First-principles data

When antimony incorporated on the selenium sublattice in ordered Mg0.5Zn0.5Se (space group P-4m2) (ordered alloy) is calculated with DD-RSH-CAM (remark: this method missed its lab check), the (3+/+) CTL above the VBM is 0.80 eV, the (3+/+) CTL below the CBM is 2.95 eV, the (+/0) CTL above the VBM is 1.15 eV, the (+/0) CTL below the CBM is 2.61 eV, the (0/−) CTL above the VBM is 2.00 eV and the (0/−) CTL below the CBM is 1.76 eV.

We ran G0W0@r2SCAN + r2SCAN relaxation energies on arsenic incorporated on the zinc sublattice in ordered Mg0.125Zn0.875Se (space group F-43m) (atomically ordered alloy, substitution at the 4b Wyckoff site, 4 neighbouring Se atoms, average site–Se distance 2.47 Å) (remark: the host's gap may be too narrow; not converged with the cell's size; not checked against measurements) and found that its (+/0) CTL above the VBM is 2.07 eV and its (0/−) CTL above the VBM is 2.33 eV.